Simulation summary

PBE+D3(BJ) run on CaHgF4 in Cmmm finished: ΔHf = -2.65 eV/atom
DFT (PBE) run on TiWO5 in Amm2 finished: ΔHf = -2.44 eV/atom